Computed values

HSE06 on r²SCAN geometries gives a Ga atom (bonded to 5 O; 2.49 Å from the defect) at interstitial H (charge -1; as a hydroxyl; nearest metals Ga at 2.5 Å, Zn at 2.7 Å, In at 2.7 Å, Ga at 3.0 Å and In at 3.0 Å) in amorphous multicomponent oxide with In, Ga and Zn cations in a mole ratio of 1:4:1 (remark: such values missed their lab check; a learned potential made the glass; it may ionize in a larger cell; metals trap two of the electrons, and in HSE06 such forms are almost never as stable as charge +1; includes a lasting rearrangement of the glass) a quadrupole coupling C_Q of ⁷¹Ga of 15.3 MHz.

LAK on r²SCAN geometries predicts that a Ga atom (bonded to 4 O; 2.55 Å from the defect) at interstitial H (charge -1; as a hydroxyl; nearest metals Zn at 2.5 Å, Ga at 2.5 Å, Ga at 2.6 Å, Ga at 2.6 Å and Ga at 2.8 Å) in Ga-Zn-O in the amorphous phase (Ga:Zn at. ratio 5:1) (remark: such values missed their lab check; a learned potential made the glass; metals trap two of the electrons; the sign means little, as η is near 1) has a quadrupole coupling C_Q of ⁷¹Ga of -8.2 MHz.

LAK on r²SCAN geometries gives a Ga atom (bonded to 4 O; 2.88 Å from the defect) at an O vacancy holding two H (charge +2; as one H on metal and a hydroxyl; the missing O was bonded to 3 Ga; nearest metals Ga at 1.9 Å, Ga at 2.2 Å, Ga at 2.3 Å, In at 3.5 Å and Ga at 3.7 Å) in amorphous In-Ga oxide (In:Ga = 1:5) (remark: such values missed their lab check; a learned potential made the glass) a quadrupole coupling C_Q of ⁷¹Ga of -15.3 MHz.

LAK on r²SCAN geometries gives a Ga atom (bonded to 4 O; to 5 O without the defect; 1.86 Å from the defect) at an O vacancy (charge 0; the missing O was bonded to 1 In and 2 Ga; nearest metals Ga at 1.6 Å, In at 1.7 Å, Ga at 1.9 Å, Ga at 3.0 Å and Ga at 3.4 Å) in In-Ga-O in the amorphous phase (In:Ga at. ratio 1:2) (remark: such values missed their lab check; a learned potential made the glass) a quadrupole coupling C_Q of ⁷¹Ga of -15.8 MHz.